First-principles data

- PbSe (I41/amd): r2SCAN+rVV10 ρ 8.35 g/cm^3, energy relative to competing phases 36 meV/atom, cohesive energy of the solid 3.54 eV atom⁻¹; vs measured: PbSe (Fm-3m): cohesive energy = 523 kJ/mol (heats of formation); PbSe (clausthalite, Fm-3m): density = 8.269 g/cm³ (X-ray)
- NaCaTmS3 (Imm2): r2SCAN+rVV10 G 43 GPa, tensile modulus 105 GPa
- Y₂Zr₆O₁₅ (Amm2, orthorhombic): r2SCAN net spin moment 0.00 Bohr magnetons per atom
- Li₃Ag₂F₄ (R-3m, rhombohedral): r2SCAN enthalpy of formation -2.39 eV atom⁻¹
- LiPd2Be15 (P3m1): r2SCAN ρ 3.68 g/cm^3, energy relative to competing phases 22 meV/atom, cohesive energy of the solid 3.90 eV atom⁻¹, total density of states (TDOS) at EF 0.15 per eV per atom
- GeSi₃S₈ (P-4, tetragonal), temperature: 300: r2SCAN+rVV10 lattice thermal conductivity along the c axis at 300 K (BTE, r2SCAN) 10.43 W/m·K
- Cu₂GaAlO₄ (R-3m, rhombohedral): r2SCAN ρ 5.75 g/cm^3, energy relative to competing phases 10 meV/atom, cohesive energy of the solid 5.09 eV atom⁻¹
- Ti₂GaC (R-3m, rhombohedral): PBEsol enthalpy of formation -0.79 eV atom⁻¹